[DFT (LDA)] CMoN2Ta2 in Amm2, #38: mass per unit volume = 12.55 g/cc, avg. NN distance r_NN = 2.040 Å, a-axis lattice constant = 2.857 Å, b-axis lattice constant = 9.036 Å, lattice parameter c = 5.102 Å, ⟨d⟩ from the Mo site to its 3 NNs = 1.990 Å
[DFT-PBE] CrTiS4 in Cmmm: mass per unit volume = 3.390 g/cc, avg. NN distance r_NN = 2.343 Å, a-axis lattice constant = 8.040 Å, b-axis lattice constant = 8.085 Å, lattice parameter c = 3.437 Å, ⟨d⟩ from the Ti site to its 6 NNs = 2.411 Å
[DFT-PBEsol] Ge2Bi2Se2Te3 in Cm: mass per unit volume = 6.934 g/cc, avg. NN distance r_NN = 2.763 Å, a-axis lattice constant = 13.27 Å, b-axis lattice constant = 5.941 Å, lattice parameter c = 9.412 Å, lattice parameter β (conventional cell) = 134.5 degrees
[DFT (LDA)] tantalum tungsten chromium carbide (TaWCrC) in P3m1, #156: mass per unit volume = 14.19 g/cc, avg. NN distance r_NN = 2.251 Å, a-axis lattice constant = 2.972 Å, lattice parameter c = 26.24 Å
[DFT-PBE] rubidium lanthanum zirconium oxide (RbLaZr2O6) in Amm2, #38: mass per unit volume = 5.688 g/cc, avg. NN distance r_NN = 2.204 Å, a-axis lattice constant = 8.388 Å, b-axis lattice constant = 5.887 Å, lattice parameter c = 5.945 Å, ⟨d⟩ from the Rb site to its 20 NNs = 3.303 Å
[DFT-PBE] potassium lanthanum hafnium oxide (KLaHf2O6) in Pmm2, #25: mass per unit volume = 7.425 g/cc, avg. NN distance r_NN = 2.191 Å, a-axis lattice constant = 4.111 Å, b-axis lattice constant = 8.297 Å, lattice parameter c = 4.138 Å, ⟨d⟩ from the Hf site to its 6 NNs = 2.080 Å
[DFT-PBE] Al-Cu compound AlCu in Fd-3m, #227: mass per unit volume = 5.453 g/cc, avg. NN distance r_NN = 2.691 Å, a-axis lattice constant = 7.612 Å [measured: AlCu (body-centered orthorhombic): density 5.13 g/cm³]
[PBE+D3(BJ)] ReS2Se2W in P3m1, #156: mass per unit volume = 8.996 g/cc, avg. NN distance r_NN = 2.441 Å, a-axis lattice constant = 3.188 Å, lattice parameter c = 24.84 Å, ⟨d⟩ from the W site to its 6 NNs = 2.467 Å
[DFT-PBEsol] HgITe2 in Pmma, #51: mass per unit volume = 7.445 g/cc, avg. NN distance r_NN = 2.869 Å, a-axis lattice constant = 11.90 Å, b-axis lattice constant = 4.246 Å, lattice parameter c = 5.146 Å, ⟨d⟩ from the Hg site to its 4 NNs = 2.905 Å
[DFT-PBE] sodium lithium iron oxide (NaLiFe2O4) in P2/m, #10: mass per unit volume = 4.463 g/cc, avg. NN distance r_NN = 2.038 Å, a-axis lattice constant = 5.090 Å, b-axis lattice constant = 2.957 Å, lattice parameter c = 5.359 Å, lattice parameter β (conventional cell) = 108.5 degrees
[DFT (LDA)] Mo-Al compound MoAl in P-6m2, #187: mass per unit volume = 6.819 g/cc, avg. NN distance r_NN = 2.725 Å, a-axis lattice constant = 2.809 Å, lattice parameter c = 4.380 Å, ⟨d⟩ from the Al site to its 12 NNs = 2.767 Å
[DFT-PBEsol] LiSbTe2 in P4/mmm, #123: mass per unit volume = 5.829 g/cc, avg. NN distance r_NN = 2.969 Å
[DFT-r2SCAN] Hg6SSe5 in Cm: mass per unit volume = 7.759 g/cc, avg. NN distance r_NN = 2.638 Å, a-axis lattice constant = 22.59 Å, b-axis lattice constant = 4.349 Å, lattice parameter c = 7.531 Å, lattice parameter β (conventional cell) = 109.4 degrees
[PBE+D3(BJ)] W2MoReSe8 in Pm: mass per unit volume = 8.759 g/cc, avg. NN distance r_NN = 2.531 Å, a-axis lattice constant = 5.913 Å, b-axis lattice constant = 3.250 Å, lattice parameter c = 12.71 Å, lattice parameter β (conventional cell) = 95.75 degrees
[DFT-PBEsol] Ru4Mo3 in R-3m: mass per unit volume = 11.54 g/cc, avg. NN distance r_NN = 2.709 Å, a-axis lattice constant = 2.719 Å, lattice parameter c = 46.68 Å, ⟨d⟩ from the Mo site to its 12 NNs = 2.723 Å
[DFT-PBEsol] cobalt indium germanide (Co2InGe) in Fm-3m, #225: mass per unit volume = 9.528 g/cc, avg. NN distance r_NN = 2.585 Å, a-axis lattice constant = 5.971 Å, ⟨d⟩ from the Co site to its 8 NNs = 2.585 Å
[DFT-PBEsol] Ti3Ni3Ge2Si in P-6: mass per unit volume = 6.839 g/cc, avg. NN distance r_NN = 2.411 Å, a-axis lattice constant = 6.127 Å, lattice parameter c = 3.682 Å, ⟨d⟩ from the Ni site to its 8 NNs = 2.526 Å
[DFT (LDA)] tungsten niobium vanadium oxide (WNbV2O8) in Cmmm, #65: mass per unit volume = 6.824 g/cc, avg. NN distance r_NN = 1.923 Å, a-axis lattice constant = 6.583 Å, b-axis lattice constant = 6.706 Å, lattice parameter c = 5.586 Å, ⟨d⟩ from the Nb site to its 6 NNs = 2.023 Å
[DFT-PBEsol] LuAP in R-3c, #167: mass per unit volume = 8.404 g/cc, avg. NN distance r_NN = 1.944 Å, a-axis lattice constant = 5.231 Å, lattice parameter c = 12.50 Å, ⟨d⟩ from the Lu site to its 3 NNs = 2.179 Å [measured: LuAlO3 (perovskite, Pnma): density 8.34 g/cm³ (single crystal)]
[DFT-PBE] InBSb2 in P3m1: mass per unit volume = 5.784 g/cc, avg. NN distance r_NN = 2.458 Å, a-axis lattice constant = 4.118 Å, lattice parameter c = 7.217 Å, ⟨d⟩ from the B site to its 4 NNs = 2.429 Å
[DFT-PBE] scandium gallium nitride (Sc5Ga2N7) in R-3m, #166: mass per unit volume = 4.966 g/cc, avg. NN distance r_NN = 2.221 Å, a-axis lattice constant = 3.158 Å, lattice parameter c = 53.69 Å, ⟨d⟩ from the Ga site to its 6 NNs = 2.188 Å
[DFT-PBE] Pb2TiRuO6 in P4/mmm: mass per unit volume = 8.745 g/cc, avg. NN distance r_NN = 2.136 Å, a-axis lattice constant = 3.956 Å, lattice parameter c = 8.000 Å, ⟨d⟩ from the Pb site to its 12 NNs = 2.808 Å
[DFT-PBEsol] bcc Fe in Im-3m, +1.2% uniaxial strain along [001]: mass per unit volume = 8.548 g/cc, avg. NN distance r_NN = 2.416 Å, shortest Fe nearest-neighbour distance = 2.416 Å, distance from Fe to its farthest first-shell neighbor = 2.416 Å, mean strain normal to the load axis = -0.406 % [measured: unstrained Fe (Im-3m): density 7870 kg/m³ (at STP)]
[DFT-r2SCAN] magnesium sulfide in P63mc, #186: mass per unit volume = 2.073 g/cc, avg. NN distance r_NN = 2.447 Å, a-axis lattice constant = 4.002 Å, lattice parameter c = 26.04 Å, ⟨d⟩ from the Mg site to its 4 NNs = 2.448 Å [measured: MgS (cubic, Fm-3m): density 2.68 g/cm³ (theoretical density)]